Computed values

## In2CaSe4 (P-42m, tetragonal)
GGA-PBEsol results
crystal density: 4.400 g/cc
avg. NN distance rNN: 2.632 Å
a: 5.764 Å
lattice constant c: 6.651 Å
mean bond length between the Ca site and its 4 nearest neighbours: 2.824 Å

## Ta3Cu5 (Cmmm)
GGA-PBEsol results
crystal density: 12.79 g/cc
avg. NN distance rNN: 2.579 Å
a: 6.741 Å
lattice constant b: 8.205 Å
lattice constant c: 4.038 Å
mean bond length between the Cu site and its 12 nearest neighbours: 2.723 Å

## SnCd6SiNF (F-43m, cubic)
r²SCAN results
crystal density: 7.056 g/cc
avg. NN distance rNN: 2.493 Å
a: 9.299 Å
mean bond length between the Cd site and its 2 nearest neighbours: 2.325 Å

## TlFe2O3 (Cmcm, orthorhombic)
GGA-PBEsol results
crystal density: 5.608 g/cc
avg. NN distance rNN: 1.926 Å
a: 9.003 Å
lattice constant b: 9.506 Å
lattice constant c: 5.039 Å
mean first-shell distance ⟨R⟩ for the O site: 1.866 Å

## MgBaO2 (P4/mmm, tetragonal)
r²SCAN results
crystal density: 4.809 g/cc
avg. NN distance rNN: 2.537 Å
a: 3.630 Å
lattice constant c: 5.074 Å
mean bond length between the Mg site and its 6 nearest neighbours: 2.557 Å

## RuGe4 (P3121)
r²SCAN results
crystal density: 7.472 g/cc
avg. NN distance rNN: 2.519 Å
a: 6.177 Å
lattice constant c: 7.901 Å
mean bond length between the Ru site and its 8 nearest neighbours: 2.534 Å

## Ti2AgAl3 (P63/mmc)
r²SCAN results
crystal density: 4.872 g/cc
avg. NN distance rNN: 2.651 Å
a: 5.244 Å
lattice constant c: 8.144 Å
mean bond length between the Ag site and its 6 nearest neighbours: 2.570 Å

## Tl3HgIr4 (P4/mmm, tetragonal)
r²SCAN results
crystal density: 18.52 g/cc
avg. NN distance rNN: 2.860 Å
a: 4.397 Å
lattice constant c: 7.340 Å
mean first-shell distance ⟨R⟩ for the Tl site: 2.948 Å

## Sn3VS2Se6 (P3m1, trigonal)
r2SCAN+rVV10 results
crystal density: 5.402 g/cc
avg. NN distance rNN: 2.622 Å
a: 3.730 Å
lattice constant c: 24.11 Å
mean bond length between the V site and its 6 nearest neighbours: 2.516 Å

## Fe2MnMgN (P4/mmm, tetragonal)
GGA-PBEsol results
crystal density: 6.361 g/cc
avg. NN distance rNN: 2.036 Å
a: 3.782 Å
lattice constant c: 3.740 Å
mean bond length between the Fe site and its 2 nearest neighbours: 1.891 Å

## LiNbO3 (lithium niobate) (C2/m, monoclinic)
GGA-PBEsol results
crystal density: 4.147 g/cc
avg. NN distance rNN: 1.890 Å
a: 9.294 Å
lattice constant b: 8.322 Å
lattice constant c: 6.125 Å
conventional-cell β: 91.81 °
measured: LiNbO3 (R3c): density = 4.64 g/cm³ (298 K)

## YScO3 (R-3, rhombohedral)
GGA-PBEsol results
crystal density: 4.283 g/cc
avg. NN distance rNN: 2.088 Å
a: 5.550 Å
lattice constant c: 15.86 Å
mean bond length between the Y site and its 6 nearest neighbours: 2.264 Å
measured: YScO3 (perovskite, Pnma): density = 4.931 g/cm³ (from unit-cell volume)

## Ni5Cd (Cmmm, orthorhombic)
GGA-PBEsol results
crystal density: 9.596 g/cc
avg. NN distance rNN: 2.459 Å
a: 3.619 Å
lattice constant b: 10.77 Å
lattice constant c: 3.605 Å
mean bond length between the Cd site and its 12 nearest neighbours: 2.594 Å

## ordered Mg0.25Cd0.75Te0.25Se0.75 (R3m, rhombohedral)
HSE results
crystal density: 5.045 g/cc
avg. NN distance rNN: 2.644 Å
a: 8.770 Å
lattice constant c: 10.76 Å
mean bond length between the Mg site and its 4 nearest neighbours: 2.635 Å

## Ca3GeO5 (P-43m, cubic), -1% biaxial strain in the (001) plane
HSE results
crystal density: 3.507 g/cc
avg. NN distance rNN: 2.037 Å
minimum distance from O to its nearest neighbors: 1.738 Å
longest O–X distance (X = first-shell neighbor): 2.640 Å
strain perpendicular to the (001) plane: 1.414 %
measured: unstrained Ca3GeO5 (triclinic, P-1): density = 3.55 g/cm³

## SrIrRhO6 (P-31c)
r²SCAN results
crystal density: 6.352 g/cc
avg. NN distance rNN: 2.008 Å
a: 5.253 Å
lattice constant c: 10.47 Å

## EuGaPb (P63/mmc)
GGA-PBEsol results
crystal density: 8.988 g/cc
avg. NN distance rNN: 2.938 Å
a: 4.621 Å
lattice constant c: 17.14 Å
mean bond length between the Pb site and its 3 nearest neighbours: 2.830 Å

## HfLi4Zn (F-43m)
GGA-PBEsol results
crystal density: 4.850 g/cc
avg. NN distance rNN: 2.674 Å
a: 7.192 Å
mean bond length between the Li site and its 6 nearest neighbours: 2.543 Å

## Mg3HgZn3O7 (R3m)
r²SCAN results
crystal density: 5.511 g/cc
avg. NN distance rNN: 1.980 Å
a: 3.254 Å
lattice constant c: 57.32 Å
mean bond length between the Hg site and its 4 nearest neighbours: 2.249 Å

## Ni6PtPd (P-6m2, hexagonal), spins alternating (0001) planes
GGA-PBEsol results
crystal density: 11.77 g/cc
avg. NN distance rNN: 2.487 Å

## PdIr5 (Pm, monoclinic), at 4 GPa
GGA-PBEsol results
crystal density: 21.05 g/cc
avg. NN distance rNN: 2.680 Å
mean bond length between the Pd site and its 12 nearest neighbours: 2.715 Å

## Ga4CoMn3 (P4/mmm, tetragonal)
r²SCAN results
remark: doubtful
crystal density: 7.749 g/cc
avg. NN distance rNN: 2.601 Å
a: 2.771 Å
lattice constant c: 14.03 Å
mean first-shell distance ⟨R⟩ for the Ga site: 2.690 Å

## Y2CoIn8 (P4/mmm)
r²SCAN results
crystal density: 7.602 g/cc
avg. NN distance rNN: 2.985 Å
a: 4.564 Å
lattice constant c: 12.12 Å
mean bond length between the Y site and its 12 nearest neighbours: 3.242 Å

## NiMn3Y2Si4 (P-4m2, tetragonal)
GGA-PBEsol results
crystal density: 5.715 g/cc
avg. NN distance rNN: 2.445 Å
a: 3.871 Å
lattice constant c: 9.961 Å
mean bond length between the Ni site and its 4 nearest neighbours: 2.276 Å

## GaTi3C (Pm-3m, cubic), -1.5% biaxial strain in the (001) plane
r²SCAN results
crystal density: 5.376 g/cc
avg. NN distance rNN: 2.220 Å
minimum distance from Ti to its nearest neighbors: 2.042 Å
longest Ti–X distance (X = first-shell neighbor): 2.087 Å
strain perpendicular to the (001) plane: 0.654 %

## NbTaIr6 (P-6m2)
r²SCAN results
crystal density: 19.91 g/cc
avg. NN distance rNN: 2.738 Å
a: 5.549 Å
lattice constant c: 4.463 Å
mean bond length between the Ta site and its 12 nearest neighbours: 2.769 Å

## TaV5SiC3 (P3m1, trigonal)
r²SCAN results
crystal density: 6.968 g/cc
avg. NN distance rNN: 2.145 Å
a: 2.923 Å
lattice constant c: 16.10 Å
mean first-shell distance ⟨R⟩ for the V site: 2.343 Å

## InGa3PNBi2 (Pmm2)
r²SCAN results
crystal density: 6.835 g/cc
avg. NN distance rNN: 2.459 Å
a: 3.492 Å
lattice constant b: 3.497 Å
lattice constant c: 15.66 Å
mean bond length between the Bi site and its 4 nearest neighbours: 3.134 Å

## Au3AsS4 (Pmn21, orthorhombic)
r²SCAN results
crystal density: 6.460 g/cc
avg. NN distance rNN: 2.316 Å
a: 7.547 Å
lattice constant b: 8.839 Å
lattice constant c: 6.120 Å
mean bond length between the Au site and its 4 nearest neighbours: 2.512 Å

## Zn2SSe (R3m)
GGA-PBEsol results
crystal density: 4.827 g/cc
avg. NN distance rNN: 2.350 Å
a: 3.888 Å
lattice constant c: 19.07 Å
shortest distance between zinc and a neighbouring atom: 2.317 Å

## PtSrBa (P4/nmm, tetragonal)
GGA-PBEsol results
crystal density: 7.075 g/cc
a: 4.980 Å
mean bond length between the Sr site and its 4 nearest neighbours: 3.112 Å

## Be2HgSeTe2 (C222, orthorhombic)
r²SCAN results
crystal density: 6.787 g/cc
avg. NN distance rNN: 2.514 Å
a: 3.959 Å
lattice constant b: 7.230 Å
lattice constant c: 9.451 Å
mean bond length between the Be site and its 4 nearest neighbours: 2.451 Å